First-principles data

At the RPBE on r2SCAN geometries level, the recoil ejection of Br from the surface of Br-substituted a-HfO₂ that started with 6.7 OH per nm², with 3.3 Br per nm² replacing OH (kick along the outward normal to the Br atom, which has 2 Br-Hf bonds to the surface and lies 2.00 Å below the highest atom, 1.19 nm² cell at 0 K) (remark: not checked against measurements; a learned potential made the glass) shows a frozen-atom removal energy (to take neutral Br far away with every atom frozen) of 4.65 eV. At the PBEsol on r2SCAN geometries level, the recoil ejection of AlBr from the surface of initially bare Al(111), then modified (added Br: 3.6 per nm²) (kick along the outward normal to the group AlBr as a whole, which has 6 Al-Al bonds to the surface and whose Al lies 2.35 Å below the highest atom, 0.83 nm² cell at 0 K) (remark: the same calculation in r2SCAN missed its lab check on differences between elements' cohesive energies) shows a frozen-atom removal energy (to take neutral AlBr far away with every atom frozen) of 2.59 eV.